Calculated properties

Formula, Symmetry, System, Functional, Shortest C–O distance around C (×3) [Å], C–O stretching force constant for the 3 nearest O neighbors [eV/Å²], d_NN(C–In) [Å], C–In stretching force constant for the nearest In atom [eV/Å²]
bixbyite In2O3, "Ia-3, no. 206", "interstitial C, q = +4", PBEsol, 1.29, 35.6, 2.60, 6.1